With SevenNet-0 (machine-learned potential), we obtain for CaMg2InO (space group P4/mmm, #123) (remark: doubtful: the cell and its end members may not have kept one structure) a ΔE_mix vs. Pm-3m Ca3InO and Pm-3m Mg3InO of 38.38 meV atom⁻¹.